## clean Cu(111) surface after addition of 6.1 Br/nm², recoil ejection of CuBr from the surface, recoil of 6.232 eV along the outward normal given to the entire CuBr group with the ligands it shares with neighbours, 9 Cu–Cu and 2 Br–Cu surface bonds, Cu 2.03 Å beneath the top atom, cell area 0.66 nm², 0 K, one trajectory
r2SCAN molecular dynamics results
gain in potential energy (at 160.56 fs): 3.83 eV
gain in potential energy (at 195.42 fs): 3.88 eV
gain in potential energy (at 228.86 fs): 4.01 eV
gain in potential energy (at 269.75 fs): 4.27 eV
gain in potential energy (at 311.6 fs): 4.43 eV
gain in potential energy (at 371.39 fs): 4.83 eV

## HCOOH* → HCO* + OH* on CH₂CHCHCH₂/Ru(0001) (CH₂CHCHCH₂ precoverage = 2.0 nm⁻²), slab cell with a surface area of 1.02 nm²
rev-vdW-DF2 results
remark: this method missed its lab check on clean surfaces' barriers; any barrier to entering the layer is left out
energy of the transition state relative to the gas-phase reactant: -0.51 eV

## hydroxylated α-Al2O3(0001), with 15.3 bridging OH per nm², reaction O-H* + (O)2Si(OEt)2* → (O)3Si(OEt)* + EtOH (later ligand exchange; following O-H* + Si(OEt)4 → O-Si(OEt)3* + EtOH and then O-H* + O-Si(OEt)3* → (O)2Si(OEt)2* + EtOH; the grafted Si is bonded to two O of the surface), 1.37 nm² cell
HSE06-D3(BJ)//r2SCAN+rVV10 results
computed gap of the thin slab with its surface states (before the step): 5.78 eV
highest occupied level of the slab (before the step, relative to vacuum): -6.39 eV
lowest unoccupied level of the slab (before the step, relative to vacuum): -0.61 eV
computed gap of the thin slab with its surface states (after the step, with any gaseous product gone): 5.98 eV
highest occupied level of the slab (after the step, with any gaseous product gone, relative to vacuum): -6.70 eV
lowest unoccupied level of the slab (after the step, with any gaseous product gone, relative to vacuum): -0.72 eV

## O vacancy with added H near the amorphous ZrO₂/amorphous SiO₂ interface, within non-crystalline ZrO₂, 1.2 Å from interface no. 1
HISS results
remark: one site in one model; the defect moves or rebonds away from this site; a lower structure may be missing; the passivant doesn't stay bonded at the defect; includes a wider rearrangement of the stack; an unsure charge correction; its depth differs with its charge; not checked against measurements
binding energy (positive if bound) relative to a free H atom (Fermi level at the VBM of amorphous ZrO2): 6.49 eV
binding energy (positive if bound) relative to a free H atom (Fermi level at mid-gap of amorphous ZrO2): 3.57 eV

## bilayer of GaSe-type GaInSe2 (Se-Ga-In-Se from the bottom) midway between AbbA BaaB and AbbA CbbC stacking, sites labeled bottom to top, uppercase for anions and lowercase for cations
rev-vdW-DF2 results
remark: not checked against measurements
electrostatic potential step (vacuum above minus below): -366.0 mV

## reaction of the F⁻ anion with the silicon nitride model compound Si(NH₂)₃-NH₂ to break the Si–N bond under aqueous conditions, plus 6 explicit H2O, etchant conc. 1 M, proceeding associatively
ωB97M-V/C-PCM//B3LYP-D4 results
remark: this method missed its lab check
Gibbs energy of the product complex relative to the separated reactants (25 °C): -18.3 kJ/mol

## the aqueous cleavage of the Si-N bond of Si(OPO(OH)2)(OH)2-NHSiH3 (a cluster model of nitride in phosphoric acid) by HF2⁻ with NH4⁺, 3 further explicit waters, etchant at 1 mol/L, its parts already together, associative path
ωB97M-V/SMD//B3LYP-D4 results
remark: this method missed its lab check; ωB97M-V's Si-N barriers are far below those from measured etch rates
gas-phase electronic part of the Gibbs energy barrier at 25 °C: -83.6 kJ/mol
continuum solvation part of the Gibbs energy barrier at 25 °C: 18.4 kJ/mol
zero-point part of the Gibbs energy barrier at 25 °C: 20.8 kJ/mol
thermal enthalpy part of the Gibbs energy barrier at 25 °C: -7.7 kJ/mol
entropic (-TΔS) part of the Gibbs energy barrier at 25 °C: 71.6 kJ/mol

## pristine platinum (111) substrate, surface Pt atom (bonded to 9 Pt, and to W of the adsorbate; 0.1 Å above the adsorbate-free surface's top heavy atom; Pt-Pt 2.71 to 2.93 Å, Pt-adsorbate W 2.65 Å; one of 2 alike) beside the adsorbed product of the step W(CO)5* → W(CO)4* + CO* (earlier: W(CO)6 dissociates at its bond to CO), coverage = 0.94/nm2
r2SCAN ΔSCF on r2SCAN+rVV10 geometries results
remark: its lab check passed, but had no case like this; the program warned about the relaxation's electronic state; the product may have lower forms
core-level Pt 4f7/2 binding energy (from the Fermi level, calibrated to one measured line): 71.33 eV
core-level Pt 4f7/2 binding-energy shift (relative to the substrate's own line): 0.27 eV
initial-state part of the Pt 4f7/2 shift (relative to the substrate's own line): 0.01 eV
final-state (screening) part of the Pt 4f7/2 shift (relative to the substrate's own line): 0.26 eV